First-principles data

LiCuHfBr6 in R3 was studied in DFT-HSE06 (remark: doubtful: it includes the strain energy of another functional's geometry), where its excess enthalpy over a mechanical mixture of R-3 Cu2HfBr6 and R-3 Li2HfBr6 equals -2.853 meV/atom.